First-principles data

Formula	Symmetry	Case	Method	Result
InGa5BAs7	R3m	Be substituting for Ga (site 3 of 5), 5% Be	r2SCAN	unit cell dimension a 3.947 Å; c 68.51 Å; average distance from the dopant site to its 4 nearest neighbors 2.285 Å; volumetric strain based on volume per atom -1.171 %
orthorhombic barium carbonate	Imm2	nitrogen dopant on an oxygen site (NO) (4-fold site), 1-in-18 replacement	r2SCAN	unit cell dimension a 4.153 Å; unit-cell parameter b 7.113 Å; c 5.389 Å; average distance from the dopant site to its nearest neighbor 1.312 Å; volumetric strain based on volume per atom -1.371 %
tetragonal CdHg3S4 (cadmium mercury sulfide)	I-42m	antimony dopant on a cadmium site (SbCd), 1-in-4 replacement	r2SCAN	unit cell dimension a 5.970 Å; c 11.94 Å; average distance from the dopant site to its 4 nearest neighbors 2.663 Å; volumetric strain based on volume per atom 2.312 %
AsS2	P-3m1	-	r²SCAN+D3(BJ)	unit cell dimension a 3.430 Å; c 5.842 Å; ρ 3.879 g cm⁻³; average nearest-neighbor distance 2.456 Å; mean bond length at the As site for 6-fold coordination 2.456 Å
hexagonal Rh-Al compound Rh2Al5	P6_3/mmc	tin dopant on an aluminum site (SnAl) (next to 8 Al and 4 Rh), 1-in-20 replacement	r2SCAN	unit cell dimension a 7.944 Å; c 7.876 Å; average distance from the dopant site to its 12 nearest neighbors 2.893 Å; volumetric strain based on volume per atom 1.733 %
tetragonal ZrPbO4 (zirconium lead oxide)	I4_1md	-	HSE06	unit cell dimension a 6.923 Å; c 6.666 Å; ρ 7.535 g cm⁻³; average nearest-neighbor distance 2.109 Å; smallest interatomic separation 2.095 Å
orthorhombic Ge2Si5Sn7	Imm2	indium dopant on a tin site (InSn) (site 6 of 7), 1-in-14 replacement	r2SCAN	unit cell dimension a 4.170 Å; unit-cell parameter b 4.264 Å; c 43.15 Å; average distance from the dopant site to its 4 nearest neighbors 2.693 Å; volumetric strain based on volume per atom -0.171 %
tetragonal Pd-Ni-Cu compound Pd6NiCu	P4/mmm	iridium dopant on a nickel site (IrNi), 1-in-4 replacement	r2SCAN	unit cell dimension a 3.849 Å; c 7.661 Å; average distance from the dopant site to its 12 nearest neighbors 2.724 Å; volumetric strain based on volume per atom 0.723 %